Be2AlF7 (C2/m) | r2SCAN | density: 2.14 g/cm³ | energy above competing phases: 33 meV/atom | cohesive energy: 5.35 eV/atom
MnCl3 (C2/m) | r²SCAN+rVV10 | density: 2.91 g/cm³ | energy above competing phases: -55 meV/atom | cohesive energy: 3.26 eV/atom
LaPtAs (P63/mmc) | r2SCAN | density: 10.03 g/cm³ | energy above competing phases: -60 meV/atom | cohesive energy: 5.63 eV/atom | states at Fermi level: 0.20 per eV per atom
Si(CN2)2 (Pn-3m) | r2SCAN | density: 1.23 g/cm³ | energy above competing phases: 222 meV/atom | cohesive energy: 5.79 eV/atom
PdAsSe (P213) | PBE | density: 7.33 g/cm³ | energy above competing phases: -50 meV/atom | cohesive energy: 3.46 eV/atom | states at Fermi level: 0.52 per eV per atom; vs expt.: PdAsSe (kalungaite, Pa-3): density = 7.59 g/cm³ (calculated from X-ray cell, natural mineral)
TiTa3O6 (R-3) | PBE | density: 8.60 g/cm³ | energy above competing phases: -39 meV/atom | cohesive energy: 7.39 eV/atom
BaBi2O4 (C2/m) | r²SCAN+rVV10 | density: 7.80 g/cm³ | energy above competing phases: -11 meV/atom | cohesive energy: 4.55 eV/atom
NaSnBi (P63mc), no spin | r2SCAN | density: 5.81 g/cm³ | cohesive energy: 2.44 eV/atom | states at Fermi level: 0.09 per eV per atom